hybrid DFT (HSE06) gives Sb on the N site in wurtzite aluminum nitride in P63mc (charge +2, spin 1, about Cs symmetry, nucleus: N with 4 Al at 1.87 to 1.90 Å, 3.04 Å from the atom with the most spin) a ¹⁴N principal hyperfine coupling constant (smallest in magnitude) of 2.87 MHz, a ¹⁴N principal hyperfine coupling constant (middle by magnitude) of 2.94 MHz, a largest-magnitude principal value of the ¹⁴N hyperfine tensor of 8.23 MHz and a part of the ¹⁴N hyperfine constant a_iso due to core-electron spin polarization of -1.68 MHz.